DFT results

With HSEsol, we obtain for a 2D slab of ordered InAlSe1.5Te1.5 (remark: doubtful) an ionization potential of 5.88 eV.

Calculations on the (010) surface of Si2N2O (Cmc21) (5.5 Å film) with GGA-PBE yield an ionization potential of 6.36 eV.

With HSE06@PBE, we obtain for orthorhombic Ga2AlAs3(010) (Imm2, no. 44) (12.1 Å film) an ionization potential of 5.46 eV.

With LDA, we obtain for a (001) film of CaBr2 (about 11 Å thick) an ionization potential of 6.57 eV.

With r²SCAN+D3(BJ), we obtain for a 2D slab of rhombohedral HfZr2Se6 (R-3, no. 148) (1 layer) an ionization potential of 5.95 eV.

Calculations on rutile germanium dioxide(101) (P4_2/mnm, no. 136) (4.8 Å film) with LDA yield an ionization potential of 8.55 eV.

Calculations on B1 calcium sulfide(001) (5.6 Å film) with GGA-PBEsol yield an ionization potential of 4.93 eV.

Calculations on orthorhombic Mg2ZnO3(001) (Immm, no. 71) (18.1 Å film) with GGA-PBE yield an ionization potential of 4.41 eV.

With HSE06@PBE, we obtain for hexagonal ZrSiC2(10-10) (P6_3mc, no. 186) (8.5 Å film) an ionization potential of 3.40 eV.

With GGA-PBEsol, we obtain for tetragonal silica(110) (I-4, no. 82) (12.5 Å film) an ionization potential of 8.11 eV. In experiments on SiO2 (amorphous), the ionisation energy is 9.4 eV.

With r²SCAN, we obtain for monoclinic ordered Sc0.75Al0.25N(010) (C2/m, no. 12) (6.2 Å film) an ionization potential of 3.60 eV.

With GGA-PBEsol, we obtain for 2H-Si0.5Ge0.5(11-20) (5.9 Å film, hydrogen-capped) an ionization potential of 5.07 eV.

Calculations on rhombohedral Sn2SiC(11-20) (R3m, no. 160) (3.8 Å film) with GGA-PBE yield an ionization potential of 4.30 eV.

With LAK, we obtain for cubic aluminum antimonide(110) (F-43m, no. 216) (13.2 Å film) an ionization potential of 5.02 eV. Experimentally, it has an ionisation energy of 5.22 eV (single crystal, (110) face, 2e+17 carriers per cm³, 300 K, p-type, photoemission threshold).

Calculations on a (001) film of FeSi (about 9 Å thick, with Ni for the outermost Fe) with r²SCAN+rVV10 yield an ionization potential of 4.76 eV.

Calculations on the (11-20) surface of In4GaP3Sb2 (R3m) (8.5 Å film) with GGA-PBE yield an ionization potential of 4.73 eV.

Calculations on a 2D slab of B3PN2 with LDA yield an ionization potential of 4.85 eV.

Calculations on the (11-20) surface of Ge3SSeTe (P3m1) (4.0 Å film) with HSE yield an ionization potential of 5.22 eV.

Calculations on a sheet of Al2SeS with HSE06@PBE yield an ionization potential of 6.55 eV.

Calculations on trigonal ordered Cd0.5Hg0.5S0.5Se0.5(11-20) (P3m1, no. 156) (6.3 Å film) with GGA-PBE yield an ionization potential of 5.69 eV.

With GGA-PBEsol, we obtain for monoclinic KO3Cl(010) (11.2 Å film) an ionization potential of 6.76 eV.

Calculations on a 2D slab of ordered InSb3Se3Te0.5S2.5 with rev-vdW-DF2 (remark: doubtful) yield an ionization potential of 5.43 eV.

With HSE06@PBE, we obtain for a 2D slab of rhombohedral B2CSe (R3m, no. 160) (1 layer) (remark: doubtful) an ionization potential of 4.21 eV.

With GGA-PBEsol, we obtain for orthorhombic KCuS2(100) (Cmcm, no. 63) (10.8 Å film) an ionization potential of 4.65 eV.